r2SCAN+rVV10 gives NiSe2 in P6_3/mmc a density of 6.312 g/cm³, a mean distance to the nearest neighbour of 2.395 Å, a lattice constant a of 3.482 Å, a lattice constant c of 10.86 Å and a shortest distance from Ni to another atom of 2.395 Å. Experiment gives NiSe2 (Pa-3) a density of 6.7948 g/cm³ (300 K).
DFT (r2SCAN) gives Mg3GeZn3O7 in R3m a density of 4.348 g/cm³, a mean distance to the nearest neighbour of 1.984 Å, a lattice constant a of 3.236 Å, a lattice constant c of 57.34 Å and a mean distance from the Ge site to its 4 nearest neighbours of 2.200 Å.
DFT (PBEsol) predicts that V3C2 in Cmcm has a density of 6.174 g/cm³, a mean distance to the nearest neighbour of 1.987 Å, a lattice constant a of 2.901 Å, a lattice constant b of 9.298 Å, a lattice constant c of 7.055 Å and a mean distance from the V site to its 4 nearest neighbours of 2.073 Å.
rVV10 gives C18H10Br2N2O4 in P21/c a density of 2.090 g/cm³, a mean distance to the nearest neighbour of 1.220 Å, a lattice constant a of 12.11 Å, a lattice constant b of 3.825 Å, a lattice constant c of 17.86 Å and a β of the conventional cell of 113.3 °.
DFT (PBEsol) gives MnCoPtAl in F-43m (-1% biaxial strain in the (110) plane) a density of 10.94 g/cm³, a mean distance to the nearest neighbour of 2.531 Å, a shortest distance from Al to its first shell of neighbours of 2.529 Å, a longest distance from Al to its first shell of neighbours of 2.569 Å and a strain normal to the (110) plane of 0.774 %.
r2SCAN+D3(BJ) predicts that InSe in P63mc has a density of 5.433 g/cm³, a mean distance to the nearest neighbour of 2.643 Å, a lattice constant a of 4.022 Å, a lattice constant c of 33.81 Å and a mean distance from the In site to its 4 nearest neighbours of 2.679 Å. As measured, InSe (phase not stated) has a density of 5.55 g/cm³.
DFT (r2SCAN) gives Ti3MoB4 in R-3m a density of 5.163 g/cm³, a mean distance to the nearest neighbour of 2.242 Å, a lattice constant a of 3.172 Å, a lattice constant c of 31.31 Å and a mean distance from the Mo site to its 6 nearest neighbours of 2.225 Å.
hybrid DFT (HSE06) predicts that Li2PbGeS3Se in Cc has a density of 4.452 g/cm³, a mean distance to the nearest neighbour of 2.370 Å, a lattice constant a of 9.305 Å, a lattice constant b of 9.388 Å, a lattice constant c of 8.010 Å and a β of the conventional cell of 91.00 °.
DFT (r2SCAN) gives SnInO4 in I-4m2 a density of 5.718 g/cm³, a mean distance to the nearest neighbour of 2.062 Å, a lattice constant a of 4.063 Å, a lattice constant c of 10.47 Å and a mean distance from the In site to its 6 nearest neighbours of 2.157 Å.
DFT (r2SCAN) gives In3B2NAs4 in Imm2 a density of 5.773 g/cm³, a mean distance to the nearest neighbour of 2.253 Å, a lattice constant a of 3.702 Å, a lattice constant b of 3.742 Å, a lattice constant c of 28.23 Å and a mean distance from the N site to its 2 nearest neighbours of 2.023 Å.
DFT (r2SCAN) predicts that D03 Cu3Al ((110) biaxial strain, ε = +1.5%) has a density of 7.316 g/cm³, a mean distance to the nearest neighbour of 2.502 Å, a shortest distance from Al to its first shell of neighbours of 2.503 Å, a longest distance from Al to its first shell of neighbours of 2.542 Å and a strain normal to the (110) plane of -0.899 %.
DFT (r2SCAN) gives NbTaW4CN5 in Pm a density of 14.50 g/cm³, a mean distance to the nearest neighbour of 2.184 Å, a lattice constant a of 5.021 Å, a lattice constant b of 2.904 Å, a lattice constant c of 8.573 Å and a β of the conventional cell of 90.08 °.
DFT (r2SCAN) gives Ni2Ru7 in Immm a density of 11.75 g/cm³, a mean distance to the nearest neighbour of 2.554 Å, a lattice constant a of 2.660 Å, a lattice constant b of 3.728 Å, a lattice constant c of 23.52 Å and a mean distance from the Ru site to its 12 nearest neighbours of 2.648 Å.
DFT (r2SCAN) predicts that ScSbY2O6 in R3 has a density of 5.325 g/cm³, a mean distance to the nearest neighbour of 2.157 Å, a lattice constant a of 5.791 Å, a lattice constant c of 28.38 Å and a mean distance from the Y site to its 6 nearest neighbours of 2.294 Å.
r2SCAN+D3(BJ) predicts that C8H6Cl4 in P-1 has a density of 1.700 g/cm³, a mean distance to the nearest neighbour of 1.306 Å, a lattice constant a of 4.258 Å, a lattice constant b of 7.130 Å, a lattice constant c of 8.521 Å and a mean distance from the Cl site to its first shell of neighbours of 1.776 Å.
DFT (PBEsol) predicts that Ga3Ge2 in R-3m has a density of 6.214 g/cm³, a mean distance to the nearest neighbour of 2.647 Å, a lattice constant a of 3.698 Å, a lattice constant c of 24.00 Å and a mean distance from the Ge site to its 6 nearest neighbours of 2.634 Å.
DFT (PBEsol) gives Cr2Pd3Pt3 in Fmmm (magnetic moments reversed on every other (001) plane) a density of 14.65 g/cm³ and a mean distance to the nearest neighbour of 2.714 Å.
r2SCAN+rVV10 gives InB3N2P2 in Pmm2 a density of 3.487 g/cm³, a mean distance to the nearest neighbour of 1.713 Å, a lattice constant a of 3.065 Å, a lattice constant b of 6.692 Å, a lattice constant c of 5.508 Å and a mean distance from the P site to its 3 nearest neighbours of 1.803 Å.
DFT (r2SCAN) predicts that NiV2Si2 in P4/mbm has a density of 5.788 g/cm³, a mean distance to the nearest neighbour of 2.345 Å, a lattice constant a of 5.967 Å, a lattice constant c of 3.493 Å and a mean distance from the Ni site to its 4 nearest neighbours of 2.317 Å.
DFT (r2SCAN) gives CdSnO3 in R-3 (R-3 order with 62% unlike pairs) a density of 7.144 g/cm³, a mean distance to the nearest neighbour of 2.069 Å, a lattice constant a of 5.547 Å and a lattice constant c of 29.22 Å. When CdSnO3 (perovskite type, Pnma) is measured, the density is 7.615 g/cm³ (X-ray cell volume).
DFT (r2SCAN) gives Sc4Ru in I4/m a density of 4.293 g/cm³, a mean distance to the nearest neighbour of 2.753 Å, a lattice constant a of 8.139 Å, a lattice constant c of 3.281 Å and a mean distance from the Ru site to its 8 nearest neighbours of 2.753 Å.
r2SCAN+D3(BJ) predicts that TaNbO in P4mm has a density of 12.11 g/cm³, a mean distance to the nearest neighbour of 2.276 Å, a lattice constant a of 3.145 Å, a lattice constant c of 8.035 Å and a mean distance from the O site to its 5 nearest neighbours of 2.276 Å.
r2SCAN+rVV10 predicts that PbSnO3 in C2/m has a density of 8.167 g/cm³, a mean distance to the nearest neighbour of 2.097 Å, a lattice constant a of 14.23 Å, a lattice constant b of 3.249 Å, a lattice constant c of 7.557 Å and a β of the conventional cell of 119.5 °. Measurements on PbSnO3 (phase not stated) find a density of 8.1 g/cm³.
DFT (r2SCAN) gives CrSn4C5 in P3m1 a density of 6.425 g/cm³, a mean distance to the nearest neighbour of 2.113 Å, a lattice constant a of 3.508 Å, a lattice constant c of 14.23 Å and a mean distance from the Cr site to its 4 nearest neighbours of 2.053 Å.
DFT (PBEsol) gives Fe3In2 in R-3m a density of 8.651 g/cm³, a mean distance to the nearest neighbour of 2.530 Å, a lattice constant a of 5.218 Å, a lattice constant c of 19.40 Å and a mean distance from the In site to its 9 nearest neighbours of 2.756 Å.
DFT (PBEsol) predicts that CoPt5 in P4/mmm has a density of 19.98 g/cm³, a mean distance to the nearest neighbour of 2.664 Å, a lattice constant a of 2.727 Å, a lattice constant c of 11.56 Å and a mean distance from the Pt site to its 12 nearest neighbours of 2.744 Å.
DFT (r2SCAN) predicts that BaSb4O6 in P4/mmm has a density of 6.825 g/cm³, a mean distance to the nearest neighbour of 2.242 Å, a lattice constant a of 4.504 Å, a lattice constant c of 8.641 Å and a mean distance from the Sb site to its first shell of neighbours of 2.255 Å.
DFT (r2SCAN) gives TaPd7 in Fm-3m a density of 12.70 g/cm³, a mean distance to the nearest neighbour of 2.776 Å, a lattice constant a of 7.852 Å and a mean distance from the Pd site to its 12 nearest neighbours of 2.776 Å.
DFT (PBEsol) gives La6HfSc2 in C2/m (C2/m order with 67% unlike pairs) a density of 6.871 g/cm³, a mean distance to the nearest neighbour of 3.389 Å, a lattice constant a of 11.56 Å, a lattice constant b of 10.33 Å, a lattice constant c of 9.856 Å and a β of the conventional cell of 115.3 °.
DFT (PBEsol) gives Fe5Co2Ni in P4/mmm a density of 8.577 g/cm³, a mean distance to the nearest neighbour of 2.425 Å, a lattice constant a of 5.610 Å and a lattice constant c of 5.607 Å.
DFT (r2SCAN) gives SrPdAs2O6 in R3m a density of 4.350 g/cm³, a mean distance to the nearest neighbour of 1.902 Å, a lattice constant a of 5.688 Å, a lattice constant c of 17.98 Å and a mean distance from the As site to its 6 nearest neighbours of 2.464 Å.
hybrid DFT (HSE06) gives Mg6SnO8 in Fm-3m ((001) biaxial strain, ε = -1.5%) a density of 4.280 g/cm³, a mean distance to the nearest neighbour of 2.068 Å, a shortest distance from Mg to its first shell of neighbours of 2.100 Å, a longest distance from Mg to its first shell of neighbours of 2.159 Å and a strain normal to the (001) plane of 1.216 %.